Sc2AlP3 [P-6m2], at 5 GPa by r2SCAN -> change in volume -4.463 %
Ba2YCu3O8 [P4/mmm], at 4 GPa by MACE-MPA-0 (machine-learned potential) -> volume 12.5 Å³/atom
CdHgBr4, sheet, +0.8% uniaxial strain in its plane, at right angles to a shortest lattice vector by PBE -> electron affinity 4.92 eV
PdNiSi2 [Pmn2_1], under biaxial strain of +1% in the (010) plane by LDA -> longest distance from Pd to its first shell of neighbours 2.798 Å, strain normal to the (010) plane -0.849 %
Ga2PAs [P-4m2], under biaxial strain of -0.5% in the (100) plane by PW91 -> calculated smallest direct gap 0.766 eV [measured: GaP0.5As0.5 (alloy, F-43m): smallest direct gap 2.04 eV (polycrystal, 1e+17 carriers per cm³, 300 K, electroreflectance)]
Cd4S3Se [Pmm2] by MACE-MPA-0 (machine-learned potential) -> lowest optical phonon at the zone centre (negative if imaginary) 37.55 cm⁻¹
TiIr2NbO8 [Cmmm] by MACE-MPA-0 (machine-learned potential) -> lowest optical phonon at the zone centre (negative if imaginary) -129.3 cm⁻¹
TiS2 [P-3m1] by LDA -> density of states within about 0.2 eV of the Fermi level 0.218 states/eV per atom, mean Fermi velocity 3.961 10⁵ m/s, shear modulus (Hill average) 37.10 GPa, Young's modulus (Hill average) 89.20 GPa, elastic constant C11 155.0 GPa, elastic constant C12 30.71 GPa
FeCo2CSn [P4/mmm] by PBEsol -> magnetic moment 0.46 μB/atom
SiO2 [C2], under biaxial strain of +1% in the (001) plane by PET-OMAD-S (machine-learned potential) -> energy relative to the unstrained cell 1.169 meV/atom, mean in-plane stress, positive in tension 1.106 GPa
AuPd2 [P-3m1] by PBEsol -> density 14.76 g/cm³, mean distance to the nearest neighbour 2.757 Å, lattice constant a 2.792 Å, lattice constant c 6.830 Å, mean distance from the Pd site to its 12 nearest neighbours 2.785 Å
Fe2CoPt2Ir3 [Pmm2] by PET-OMat-S (machine-learned potential) -> lowest optical phonon at the zone centre (negative if imaginary) 87.23 cm⁻¹
MgZnGe2O6 [R3] by r2SCAN -> calculated smallest direct gap 4.032 eV
W2Se3Te [P-3m1] by rVV10 -> calculated smallest direct gap 1.236 eV
Mo3CrN4 [P-6m2], (0001) in-plane biaxial strain of +1.6%, no out-of-plane cell relaxation by PBE -> density of states within about 0.2 eV of the Fermi level 0.582 states/eV per atom, energy relative to the unstrained cell 11.24 meV/atom, mean in-plane stress, positive in tension 11.48 GPa
CsSrF3 [R-3c] by PBE -> volume 22.5 Å³/atom
Pb2Cd3ZnSe6 [P4/mmm], under an applied pressure of 1.5 GPa by PBEsol -> density of states within about 0.4 eV of the Fermi level 0.189 states/eV per atom
HfZrVS6 [P3m1] by LDA (remark: doubtful: it includes the strain energy of another functional's geometry) -> formation energy -1.41 eV/atom
InTe, nanosheet by PBEsol -> electron affinity 3.85 eV
Mg3Zn4S3Se4 [Imm2], (001) in-plane biaxial strain of -4.5%, no out-of-plane cell relaxation by SevenNet-l3i5 (machine-learned potential) -> energy relative to the unstrained cell 39.64 meV/atom, mean in-plane stress, positive in tension -6.647 GPa
AgAl5Se8 [F-43m], -1.5% biaxial strain in the (001) plane by PBE -> electron effective mass 0.09 m_e
W3SnSe5Te3 [Pm] by r2SCAN -> calculated band gap 0.00 eV
BaCrSb2 [I4/mmm], +0.8% strain applied along the [001] axis by PBEsol -> volume 28.8 Å³/atom
Cu3Al3N2F6 [P-4m2] by PET-MAD-S 1.6 (machine-learned potential) -> elastic constant C11 156.7 GPa, elastic constant C12 87.35 GPa, elastic constant C13 74.17 GPa, elastic constant C33 145.4 GPa, elastic constant C44 -1579 GPa